DFT results

(110)-oriented Au4 V1 surface in I4/m, d_slab = 13.8 Å by PBEsol (remark: doubtful: it includes the strain energy of another functional's geometry) => γ_surf 1.71 J m⁻²
AuCuSn2 in P-3m1, (11-20) surface, 4.2 Å film by PET-OMat-S (machine-learned potential) => γ_surf 0.64 J m⁻²